Simulation summary

Cl diffusion along the Σ3 (112)[1-10] symmetric tilt grain boundary in fcc Cu by RPBE (remark: the same calculation in r2SCAN missed its lab check; may depend on the cell's width) -> Em of the substitutional Cl–Cu vacancy pair along [1-10] 0.70 eV